Calculated properties

HSE06 hybrid DFT gives Cl5 Cs2 Se1 Ta1 (I4mm) a calculated E$_g$^dir of 2.95 eV, a calculated fundamental gap including spin–orbit effects of 2.77 eV and a calculated E$_g$^dir (with SOC) of 2.82 eV.

r2SCAN meta-GGA predicts that Al1 Mg2 Si2 (P4/mbm) has a CIE L* of 81, a CIELAB a* of -4, a color parameter b* of -8 and a C*$_{ab}$ of 9.

r2SCAN+rVV10 gives C$_6$H$_5$N$_2$NaO$_6$ (C2) an elastic modulus c$_{44}$ of 6.4 GPa, an elastic modulus c$_{55}$ of 11.2 GPa, an elastic modulus c$_{66}$ of 8.0 GPa, an elastic modulus c$_{15}$ of 19.1 GPa, an elastic modulus c$_{25}$ of -1.4 GPa and an elastic modulus c$_{35}$ of 0.8 GPa.

r2SCAN meta-GGA predicts that Mn2 Rh1 V1 (P4/mmm) has a 3d-projected local density of states at the Fermi level per eV per vanadium atom of 0.29, a 3d-projected local density of states at the Fermi level per eV per manganese atom of 0.22 and a 4d-projected local density of states at the Fermi level per eV per rhodium atom of 0.38.

r2SCAN+U+rVV10 predicts that AgCo2F12 (P-1) has an EFG V$_{zz}$ (Ag) of -13.8 ×10²¹ V/m², a silver electric field gradient (EFG) asymmetry parameter of 0.11, an EFG V$_{zz}$ (Co) of 5.59 ×10²¹ V/m², a cobalt electric field gradient (EFG) asymmetry parameter of 0.47, a Co NQCC (absolute value) of 56.7 MHz and a max. NQR freq. (Co) of 11.9 MHz.

r2SCAN meta-GGA gives Ca2 Mg1 Pd4 Sn3 (P$\bar{4}$m2) a (ρλ)_max (worst transport axis) of 20.8 ×10⁻¹⁶ Ω m².

r2SCAN+rVV10 predicts that C$_{26}$H$_{32}$N$_8$O$_6$S$_2$ (P$\bar{1}$) has a conduction-band density-of-states effective mass of 12 mₑ, a N$_c$ at 300 K of 1e+21 per cm³, a spacing of the two lowest CBs of 0.01 eV, a valence-band hole effective mass of 25 mₑ, a density-of-states mass m$_d$* for holes of 13 mₑ and a N$_V$ (300 K) of 1.2e+21 per cm³.

r2SCAN meta-GGA gives Bi1 O3 Rh1 (Cmcm) a m$_e$* of 0.71 mₑ.

r2SCAN meta-GGA predicts that Mg3Pd4Zn4 (I4/mmm) has an imaginary part of the dielectric constant due to interband transitions at 3 eV of 6.3 and an imaginary part of the dielectric constant due to interband transitions at 5 eV of 4.8.

r2SCAN meta-GGA gives As4 Ni1 Ru1 (P2/m) a 3d-projected local density of states at the Fermi level per eV per nickel atom of 0.30, a 4d-projected local density of states at the Fermi level per eV per ruthenium atom of 0.58, a 4s-projected local density of states at the Fermi level per eV per arsenic atom of 0.032 and a 4p-projected local density of states at the Fermi level per eV per arsenic atom of 0.20.

r2SCAN meta-GGA gives F6 K3 Y1 (P2$_1$/c) an elastic modulus c$_{11}$ of 53.0 GPa, an elastic modulus c$_{12}$ of 31.1 GPa, an elastic modulus c$_{13}$ of 21.6 GPa, an elastic modulus c$_{22}$ of 63.7 GPa, an elastic modulus c$_{23}$ of 21.2 GPa and an elastic modulus c$_{33}$ of 51.4 GPa.

r2SCAN meta-GGA gives Rb2KRuOF5 (I4mm) an EFG V$_{zz}$ (Rb) of -0.90 ×10²¹ V/m², a rubidium electric field gradient (EFG) asymmetry parameter of 0.57, a Rb NQCC (absolute value) of 2.90 MHz, a max. NQR freq. (Rb) of 1.53 MHz, an EFG V$_{zz}$ (K) of -0.40 ×10²¹ V/m² and a potassium electric field gradient (EFG) asymmetry parameter of 0.00.